At the r²SCAN+D4 level, CaC2-III (remark: doubtful: it includes the strain energy of another functional's geometry) shows an energy relative to the R-3m phase of -49.23 meV/atom.

According to PET-MAD-S 1.6+D3(BJ) (machine-learned potential), CdCl2 (P-4m2) has an energy relative to the R-3m phase of 110.6 meV/atom.